Simulation summary

Sr4Te3Cl2 [P-3m1]
functional: vdW-DF-cx
magnetization M: 0.00 μB per atom

GaBAs2 [Pna21]
functional: DFT (r2SCAN)
magnetization M: 0.00 μB per atom

rhombohedral B2BeO4 [R-3]
functional: DFT (r2SCAN)
magnetization M: 0.00 μB per atom

Sr8MgFe4WO20 [P4/n]
functional: r²SCAN+U
remark: the magnetic order is undecided
magnetization M: 0.47 μB per atom

monoclinic Fe2O10Se3 [C2/c]
functional: r²SCAN+U
magnetization M: 0.00 μB per atom

tetragonal FNdRuSi [P4/nmm]
functional: DFT (r2SCAN)
remark: 4f moments left out
magnetization M: 0.00 μB per atom

Pt4Ag4Ga [P-3m1]
functional: DFT (r2SCAN)
magnetization M: 0.00 μB per atom

rhombohedral molybdenum(VI) oxide [R-3]
functional: DFT (r2SCAN)
magnetization M: 0.00 μB per atom

cubic BiNiPr [F-43m]
functional: r²SCAN+rVV10
remark: 4f moments left out
magnetization M: 0.00 μB per atom

orthorhombic AsCd3PSe2Sn [Pmm2]
functional: HSEsol
magnetization M: 0.00 μB per atom

orthorhombic FeMnOs2 [Ama2]
functional: DFT (r2SCAN)
magnetization M: 0.03 μB per atom

monoclinic Li48NO22Tc [Pm]
functional: DFT (r2SCAN)
magnetization M: 0.00 μB per atom

Cs2LiSbBr6 [Fm-3m]
functional: r²SCAN+rVV10
magnetization M: 0.00 μB per atom

cubic barium metatantalate [Fm-3m]
functional: hybrid DFT (HSE06)
magnetization M: 0.00 μB per atom

monoclinic KNaO4Ti [C2/c]
functional: hybrid DFT (HSE06)
magnetization M: 0.00 μB per atom

TaCoZn2 [F-43m]
functional: DFT (r2SCAN)
magnetization M: 0.00 μB per atom

Ti4GaC3Te [R3m]
functional: DFT (r2SCAN)
magnetization M: 0.00 μB per atom

orthorhombic AlB5Mn4 [Cmcm]
functional: DFT (r2SCAN)
magnetization M: 0.87 μB per atom

Bi2O3 [I-43d]
functional: DFT (r2SCAN)
magnetization M: 0.00 μB per atom

monoclinic B4Fe3Mo [Pm]
functional: DFT (r2SCAN)
magnetization M: 0.88 μB per atom

monoclinic Ca7Cd2MgO10 [Cm]
functional: DFT (r2SCAN)
magnetization M: 0.00 μB per atom

monoclinic Cu12Ge5PbS24Zn6 [C2]
functional: r²SCANh
magnetization M: 0.00 μB per atom

orthorhombic Al3Au4CoRu [Cmcm]
functional: DFT (r2SCAN)
magnetization M: 0.00 μB per atom

monoclinic Al4BeGa6Mg4Te20 [C2]
functional: DFT (r2SCAN)
magnetization M: 0.00 μB per atom

orthorhombic BaCu4SSe2 [Cmcm]
functional: DFT (r2SCAN)
magnetization M: 0.00 μB per atom

Co15Ni3Pb [P-3]
functional: DFT (r2SCAN)
remark: the magnetic order is undecided
magnetization M: 1.55 μB per atom

Cu6GaGe [R-3m]
functional: DFT (r2SCAN)
magnetization M: 0.00 μB per atom

trigonal N9V7 [P-31m]
functional: DFT (r2SCAN)
magnetization M: 0.00 μB per atom

hexagonal CaNa4O12Os3 [P-6]
functional: DFT (r2SCAN)
magnetization M: 0.00 μB per atom

rhombohedral ordered In0.5Al1.5O3 [R3]
functional: DFT (r2SCAN)
magnetization M: 0.00 μB per atom

monoclinic AlHfMo8 [C2/m]
functional: DFT (r2SCAN)
magnetization M: 0.00 μB per atom

Li6MgSiAs4 [I-42m]
functional: DFT (r2SCAN)
magnetization M: 0.00 μB per atom